Calculations on Fe3Ni7 in C2/m (+4.5% biaxial strain in the (001) plane) with r²SCAN+rVV10 yield a computed energy gap of 0.0 eV.
With MN12-SX, we obtain for cubic Ca2HfMoO6 in Fm-3m, cubic a computed energy gap of 0.0 eV.
Calculations on tetragonal Co3Pt in I4/mmm, tetragonal (uniaxially strained by -4.5% along [001]) with DFT-PBEsol yield a computed energy gap of 0.0 eV.
With DFT-HSE06, we obtain for rhombohedral FeZnPb2O6 in R3, rhombohedral (ε = +3% along [0001], all other strain components zero) a computed energy gap of 0.0 eV.
Calculations on trigonal MgZn3SSe3 in P3m1, trigonal with DFT-HSE06 yield a computed energy gap of 2.8 eV.
With DFT-r2SCAN, we obtain for rhombohedral GeMoF6 in R-3, rhombohedral a computed energy gap of 0.0 eV.
With DFT-r2SCAN, we obtain for rhombohedral Ga3Al4As4Sb3 in R3m, rhombohedral a computed energy gap of 0.9 eV.
Calculations on trigonal Zr3NbMg2C2 in P3m1, trigonal (P3m1 site ordering, fraction of unlike pairs = 17%) with DFT-HSE06 yield a computed energy gap of 0.0 eV.
Calculations on rhombohedral Sb2Se2Te in R-3m, rhombohedral (uniaxially strained by -1% along [0001]) with TASK yield a computed energy gap of 0.8 eV.
Calculations on orthorhombic AgIn2AsS4 in Pmn21, orthorhombic with DFT-HSE06 yield a computed energy gap of 0.0 eV.
With TASK, we obtain for trigonal CsTlCd2Sb2 in P-3m1, trigonal (fixed CsTlZn2Sb2 cell) a computed energy gap of 0.6 eV.
With DFT-HSE06, we obtain for orthorhombic Cs3KRb2O6 in Imm2, orthorhombic a computed energy gap of 3.3 eV.
Calculations on monoclinic C16H11BrO in P21/c, monoclinic (at a pressure of 1 GPa) with DD-PBE0+SOC yield a computed energy gap of 3.5 eV.
Calculations on monoclinic NbSn2S3Te2Se in Cm, monoclinic with rev-vdW-DF2 yield a computed energy gap of 0.0 eV.
With DFT-HSE06, we obtain for hexagonal Mg3RuPd2Sn3 in P-62m, hexagonal a computed energy gap of 0.0 eV.
With optB88-vdW, we obtain for orthorhombic CdAlCl5 in Immm, orthorhombic a computed energy gap of 1.3 eV.
With HSE06+D3(BJ), we obtain for tetragonal Y2OS2 in P4/nmm, tetragonal (fixed Bi2OS2 cell) a computed energy gap of 0.8 eV.
With HSE06+D3(BJ), we obtain for hexagonal WNbS4 in P-6m2, hexagonal a computed energy gap of 0.0 eV.
With DFT-HSE06, we obtain for tetragonal YCuSi in P4/nmm, tetragonal (at a pressure of 6 GPa) a computed energy gap of 0.0 eV.
With DFT-HSE06, we obtain for cubic Nb6InGa in Pm-3, cubic (uniaxially strained by +2.4% along [111]) a computed energy gap of 0.0 eV.
Calculations on hexagonal ErTi3N4 in P63/mmc, hexagonal with DFT-HSE06 yield a computed energy gap of 0.0 eV.
Calculations on CuAlSTe in Ama2 with B1WC yield a computed energy gap of 0.7 eV.
Calculations on AuPd3 in Cmmm (at 4.5 GPa) with DFT-PBEsol yield a computed energy gap of 0.0 eV.
Calculations on monoclinic C4S6 in P21/c, monoclinic with r²SCAN+D3(BJ) yield a computed energy gap of 1.8 eV.